Crystal & Case & Method & Remark & ¹⁷O quadrupolar coupling constant C_Q [MHz] \\
\hline
glassy InGaZnO$_4$ & O atom (bonded to 1 In, 1 Ga and 1 Zn; 2.93 Å from the defect) at an O vacancy (charge 0; the missing O was bonded to 3 In and 1 Zn; nearest metals In at 1.3 Å, In at 2.1 Å, Zn at 2.2 Å, In at 2.9 Å and Ga at 3.0 Å) & HSE06 on r²SCAN geometries & such values missed their lab check; a learned potential made the glass & 5.07 \\